Within DFT-r2SCAN, the (10-11) facet of Chevrel-phase YMo6Se8 (terminated by a half layer of Y over Se) is found to have a work function φ of 4.74 eV.
The (101) facet of orthorhombic CaMg4Ag in Pmma (terminated by Ca over Mg) was studied in DFT-r2SCAN, where its work function φ equals 3.07 eV.
Within DFT-r2SCAN, the (001) facet of tetragonal GdCuAs2 in P4/nmm (terminated by a half layer of As over Gd) is found to have a work function φ of 5.11 eV.
The (0001) facet of hexagonal ZrRuAs (terminated by Zr3As over Ru3As2) was studied in DFT-r2SCAN, where its work function φ equals 4.03 eV.
The (0001) facet of hexagonal Sc2SbTe in P63/mmc (terminated by a half layer of Te over Sc) was studied in r²SCAN+rVV10, where its work function φ equals 4.38 eV.
The (101) facet of tetragonal Sc3C4 in P4/mnc (terminated by Sc (out of ScC) over C) was studied in DFT-r2SCAN, where its work function φ equals 2.58 eV.
The (10-10) surface of La5Ru19P12 in P-62m (ending in half a plane of Ru over P) was studied in DFT-r2SCAN, where its work function φ equals 3.79 eV.
Within DFT-r2SCAN, the (101) facet of tetragonal TmAu2 in I4/mmm (terminated by Au over Tm) is found to have a work function φ of 4.55 eV.
The (001) facet of monoclinic La3Ni4Ga2 in C2/m (terminated by La over Ni) was studied in DFT-r2SCAN, where its work function φ equals 2.27 eV.
The (01-12) facet of rhombohedral Ca3GeN3 in R-3 (terminated by Ca over N) was studied in DFT-r2SCAN, where its work function φ equals 2.52 eV.
Within DFT-r2SCAN, the (10-10) facet of hexagonal CePt2B in P6222 (terminated by Pt over Ce2B2) is found to have a work function φ of 3.10 eV.
The (11-21) facet of hexagonal YPdAl (terminated by 2 Pd over 2 Y) was studied in DFT-r2SCAN, where its work function φ equals 3.51 eV.
Within DFT-r2SCAN, the (10-10) facet of hexagonal NdZnSn in P63/mmc (terminated by 0.5 Nd (out of 2 Nd) over Zn (out of ZnSn), Sn (out of ZnSn), 1.5 Nd (out of 2 Nd) and ZnSn) is found to have a work function φ of 2.91 eV.
The (10-10) facet of trigonal La2Au4SnBi in P-3m1 (terminated by LaAu2 over LaAu2) was studied in DFT-r2SCAN, where its work function φ equals 4.07 eV.
Within DFT-r2SCAN, the (101) facet of tetragonal Fe3Co4Ge in P4/mmm (terminated by FeGe over 2 Co) is found to have a work function φ of 4.30 eV.
The (031) facet of orthorhombic Y3Ge5 (terminated by a half layer of Ge over Ge and Ge) was studied in DFT-r2SCAN, where its work function φ equals 3.99 eV.
The (101) surface of ScCu2 in I4/mmm (ending in half a plane of Cu over Sc) was studied in DFT-r2SCAN, where its work function φ equals 3.77 eV.
The (001) facet of orthorhombic LaPdSn2 in Cmcm (terminated by LaPdSn2 over LaPdSn2) was studied in DFT-r2SCAN, where its work function φ equals 3.99 eV.
The (001) facet of monoclinic Ti4Ge3Si in P21/m (terminated by Ge over Ti) was studied in DFT-r2SCAN, where its work function φ equals 4.84 eV.
Within DFT-r2SCAN, the (001) surface of Nb3SiC in Cmcm (ending in NbSi over Nb) is found to have a work function φ of 3.89 eV.
Within DFT-r2SCAN, the (100) surface of DyFe4Al8 in I4/mmm (ending in Al over Al and 4 Fe) is found to have a work function φ of 4.36 eV.
The (10-11) facet of rhombohedral MnNi4Ga3 in R-3m (terminated by Ni over Ga, Ni, Ga, Ni and Ga) was studied in DFT-r2SCAN, where its work function φ equals 4.53 eV.
The (130) facet of orthorhombic Sc3IrZn2 in Cmmm (terminated by IrZn2 over 3 Sc) was studied in DFT-r2SCAN, where its work function φ equals 4.12 eV.
The (001) facet of monoclinic In3AlN4 in Cm (terminated by a half layer of In over N) was studied in DFT-r2SCAN, where its work function φ equals 4.24 eV.